gas-phase reaction Ti(OiPr)4 → Ti(OH)(OiPr)3 + propene / ωB97M(2)//PBE0-D3(BJ) (remark: not checked against measurements) / ΔH‡ (298 K), one step: 242.8 kJ/mol
gas-phase reaction HfI4 + Si(OH)(OSiH3)3 → Hf(OSi(OSiH3)3)I3 + HI, second reactant: a molecular model of a lone silanol; surface modeled: silica / r2SCAN-D4//ωB97X-D3(BJ) (remark: not checked against measurements; another of the model's groups binds in the highest saddle, which may lie too low) / enthalpy of the singlet transition state relative to the separated reactants at 298 K: -12.2 kJ/mol